Calculated properties

Task: estimate the transition-state theory on optB88-vdW//r²SCAN+rVV10 result for (1,3-cyclohexadiene)(p-cymene)ruthenium adsorbed on a full inhibitor layer of acetic acid (bound by AcOH + NH2* → C2H3O2* + NH3; 4.3 per nm²) on amorphous Si3N4 with 4.3 NH2 and 4.3 NH per nm² (1.16 nm² cell, gas at 10 Pa) (remark: not checked against measurements; one patch of a glass that a learned potential made; the slab has a lower form; with estimated vibrations).
Answer: log10 of the equilibrium fractional coverage by the intact molecule, ignoring reactions (250 °C) -4.1

Q: What does transition-state theory on rev-vdW-DF2//r²SCAN+rVV10 give for dichlorobis(cyclopentadienyl)hafnium adsorbed on a full inhibitor layer of acetic acid (bound by AcOH + OH* → C2H3O2* + H2O; 3.4 per nm²) on amorphous SiO2 with 4.1 OH per nm² (1.45 nm² cell, gas at 10 Pa) (remark: not checked against measurements; one patch of a glass that a learned potential made; the slab has a lower form; with estimated vibrations)?
A: The log10 of the equilibrium fractional coverage by the intact molecule, ignoring reactions (250 °C) is -6.5.

Q: What does transition-state theory on r²SCAN+rVV10 give for bis(diethylamino)silane adsorbed on a full inhibitor layer of (dimethylamino)trimethylsilane (bound by SiMe3(NMe2) → SiC5H14N* + ½ H2; 2.0 per nm²) on W(110) (clean surface) (at a gas pressure of 10 Pa, in a 1.48 nm² simulation cell) (remark: not checked against measurements; it binds more strongly between the inhibitors; rates may be too high at low temperature; with estimated vibrations)?
A: The log10 of the equilibrium fractional coverage by the intact molecule, ignoring reactions (250 °C) is -9.6.

Task: estimate the transition-state theory on rev-vdW-DF2//r²SCAN+rVV10 result for tetrakis(dimethylamido)hafnium adsorbed on a full inhibitor layer of pyridine (bound by pyridine → C5H4N* + ½ H2; 4.5 per nm²), less one molecule per cell, on bare TiN(100) (1.78 nm² cell, gas at 10 Pa) (remark: not checked against measurements; its electronic state is in doubt; with estimated vibrations).
Answer: log10 of the equilibrium fractional coverage by the intact molecule, ignoring reactions (250 °C) -10.4